DFT results

When a bilayer of BiTeI (Te-Bi-I from the bottom) on BiTeI (I-Bi-Te from the bottom) in AcB BcA stacking (stacking sequence read from the bottom up, capital letters denote anions) is calculated with rev-vdW-DF2 (remark: not checked against measurements; sensitive to the choice of valence shells), the energy relative to AcB CaB stacking is 127.26 meV per unit cell and the interlayer spacing between the facing atomic planes is 3.994 Å.